| Compound | Symmetry | Functional | Remark | E_mix (ref. Pb5ZnTe6 and Pb5CdTe6, both C2/m) [meV per atom] |
|---|---|---|---|---|
| monoclinic Pb10ZnCdTe12 | C2/m | DFT (PBEsol) | doubtful: the cell and its end members may not have kept one structure | 0.362 |